DFT results

r2SCAN+D4 predicts that V2O5 (C2/m) has a computed VBM–CBM gap of 2.42 eV. Experiment gives V2O5 (Pmmn) a band gap of 2.34 eV. HSE06 gives ordered AcAs0.5P0.5 (P6_3/mmc, No. 194) a computed VBM–CBM gap of 0.56 eV. DD-r2SCANH with spin-orbit coupling gives Lu11AgTa4O28 (C2, No. 5) a computed VBM–CBM gap of 2.37 eV. HSE06 gives Mg2GeSeBrCl3 (P-3m1, No. 164) a computed VBM–CBM gap of 2.88 eV. r2SCAN predicts that LaCuAl3 (C2/m, No. 12) has a computed VBM–CBM gap of 0.00 eV. HSE06 predicts that Be2MnN2 (P-3m1, No. 164) has a computed VBM–CBM gap of 3.14 eV. HSE06 predicts that Ba2InAlO5 (P4/ncc) has a computed VBM–CBM gap of 2.92 eV. GW (G0W0 from r2SCAN) gives Ra2CeO4 (I4/mmm) (start: r²SCAN) a computed VBM–CBM gap of 4.53 eV. HSE06 gives CsNaLa2Th5Sb8 (P-3m1) a computed VBM–CBM gap of 0.00 eV. HSE06 predicts that In4Si3P3N13 (P-43n) has a computed VBM–CBM gap of 3.15 eV. HSE06+D3 gives LuGeSe3 (R-3, No. 148) a computed VBM–CBM gap of 1.99 eV. r2SCAN gives trititanium aluminide (I4/mmm, No. 139) a computed VBM–CBM gap of 0.00 eV. Measurements on Ti3Al (P63/mmc) find a band gap of 0 eV (metallic, no gap).